First-principles data

Calculations on TiW₂CoB₃ (space group Cmcm) with DFT (r2SCAN) yield a shear modulus of 225 GPa and a Young's modulus of 547 GPa.
Calculations on Fe₂WO₆ (space group Cc) with r2SCAN+U yield a shear modulus of 27 GPa and a Young's modulus of 76 GPa.
Calculations on Nb2CoPd5 (space group P-4m2) with DFT (r2SCAN) yield a shear modulus of 85 GPa and a Young's modulus of 224 GPa.
Calculations on Fe₄CoAl₅ (space group P4/m) with DFT (r2SCAN) yield a shear modulus of 96 GPa and a Young's modulus of 237 GPa.
Calculations on Li₂Co₂NiRh₃ (space group P6̄m2) with DFT-PBEsol yield a shear modulus of 64 GPa and a Young's modulus of 169 GPa.
Calculations on Sr₃Ni₈B₈ (space group C2/m) with DFT (r2SCAN) yield a shear modulus of 41 GPa and a Young's modulus of 106 GPa.
With DFT (r2SCAN), we obtain for Nb₅Ge₄ (space group Pnma) a shear modulus of 73 GPa and a Young's modulus of 192 GPa.
Calculations on Hf₂Nb₂Fe₄Ge₃Si₄ (space group I4/mmm) with DFT (r2SCAN) yield a shear modulus of 112 GPa and a Young's modulus of 276 GPa.
Calculations on Ca2PbTe3 (space group P4/nmm) with r2SCAN+rVV10 yield a shear modulus of 27 GPa and a Young's modulus of 66 GPa.
With DFT (r2SCAN), we obtain for Mg₂Al₄ZrSiN₈ (space group Pm) a shear modulus of 114 GPa and a Young's modulus of 286 GPa.
With DFT (r2SCAN), we obtain for WMo2Ni3Si3 (space group Pnma) a shear modulus of 105.4 GPa and a Young's modulus of 278 GPa.
Calculations on NaFe21O32 (space group C2) with r2SCAN+U yield a shear modulus of 69 GPa and a Young's modulus of 183 GPa.
Calculations on Sc7Zr2S11 (space group P-1) with r2SCAN+rVV10 yield a shear modulus of 58 GPa and a Young's modulus of 144 GPa.
Calculations on ThFe₂GaC (space group Cmcm) with DFT (r2SCAN) yield a shear modulus of 70 GPa and a Young's modulus of 180 GPa.
Calculations on Y2MnFeO6 (space group P21/c) with DFT (r2SCAN) yield a shear modulus of 83 GPa and a Young's modulus of 218 GPa.
With DFT (r2SCAN), we obtain for HfN (space group R-3m) a shear modulus of 177 GPa and a Young's modulus of 438 GPa. Experiment gives HfN (Fm-3m) a Young's modulus of 420 GPa (ceramic, 298 K, stoichiometric, porosity unknown). Experiment gives HfN (cubic, Fm-3m) a shear modulus of 202 GPa.